NpI2Br2 (space group P2/m, no. 10)
functional: r2SCAN+rVV10
quadrupole coupling size (Br): 97.6 MHz
highest NQR line (Br): 50.3 MHz

calcium ruthenium fluoride CaRuF6 (space group C2/m, no. 12)
functional: r2SCAN+rVV10
mean spins with what they induce (Ru): 2 μB

hafnium tungsten arsenide Hf9W4As (space group P63/mmc, no. 194)
functional: r²SCAN
electrons per atom (filled shells, As 4p): 3.8
band centre from the Fermi level (filled shells, As 4p): -4.37 eV

silver chloride Ag4Cl5 (space group P-1, no. 2)
functional: r2SCAN+rVV10
permittivity at 633 nm (ε1): 2.4
permittivity at 633 nm (ε2): 0.86

rubidium lithium antimonide Rb5LiSb2 (space group P63/mmc, no. 194)
functional: r2SCAN+rVV10
mean electron mass: 0.20 electron masses

Ba-Pd-Au compound BaPdAu2 (space group R-3m, no. 166)
functional: r²SCAN
reflectance (450 nm): 44 %
reflectance (550 nm): 45 %
reflectance (633 nm): 48 %
reflectance (650 nm): 47 %

sodium silver sulfide NaAg3S2 (space group Fd-3m, no. 227)
functional: r²SCAN
mean electron mass: 0.29 electron masses

Ba3As2S7 (space group C2/c)
functional: r2SCAN+rVV10
electron mass (at 20° from [10−1]): 1.4 m_e
electron mass (along b): 2.9 m_e
electron mass (along [101]): 4.8 m_e

strontium vanadium arsenide SrV2As2 (space group I4/mmm, no. 139)
functional: r²SCAN
plasma frequency: 2.92 eV
rms Fermi velocity: 4.08 ×10⁵ m/s
resistivity times mean free path: 24.2 ×10⁻¹⁶ Ω m²
lowest plasma frequency: 1.96 eV
highest plasma frequency: 3.30 eV
resistivity times mean free path along best axis: 19.3 ×10⁻¹⁶ Ω m²

chromium cobalt arsenide CrCo3As4 (space group Pm, no. 6)
functional: r²SCAN
states at the Fermi level per eV per atom of its element (Cr 3d): 0.42
states at the Fermi level per eV per atom of its element (Co 3d): 0.56
states at the Fermi level per eV per atom of its element (As 4s): 0.027
states at the Fermi level per eV per atom of its element (As 4p): 0.19

Ga2TaSbO8 (space group Cmmm, no. 65)
functional: r²SCAN
energy above hull: 43 meV/atom
cohesive energy: 5.44 eV/atom
density: 7.29 g/cm³
formation energy with spin-orbit coupling: -2.195 eV/atom

Sm-Cu-In compound Sm2Cu2In (space group P4/mbm, no. 127)
functional: r²SCAN
permittivity at 633 nm (ε1): -1.8
permittivity at 633 nm (ε2): 15

sodium strontium yttrium chloride NaSrYCl6 (space group P-31c, no. 163)
functional: r2SCAN+rVV10 shifted to the HSE06 gap
onset of direct absorption at 1 per μm: 6.52 eV
computed onset above band gap: 0.26 eV
onset of direct absorption at 10 per μm: 6.64 eV
direct absorption at 589 nm: 0.00 per μm
efficiency of an ideal solar cell 0.5 μm thick by direct absorption: 0.0 %

Nb-Fe-Ru-Pt compound NbFeRuPt (space group Pmmm, no. 47)
functional: r²SCAN
log moment slope with log volume: 1.15
hydrostatic bulk modulus: 236 GPa

lanthanum platinum gallium antimonide La2Pt4GaSb3 (space group P-4m2, no. 115)
functional: r²SCAN
energy of formation: -1.03 eV per atom

Mn-Sn compound Mn5Sn7 (space group I4mm, no. 107)
functional: r²SCAN
states at Fermi level with spin-orbit coupling: 0.50 per eV per atom